Simulation summary

Task: estimate the LDA result for Hg2MgSTe2 (P3m1).
Answer: volume per atom 29.4 A^3/atom

Task: estimate the GGA-PBEsol result for the cesium silver chloride Cs2AgCl7 (I4/mmm) (+0.8% [001] uniaxial strain).
Answer: volume per atom 29.9 A^3/atom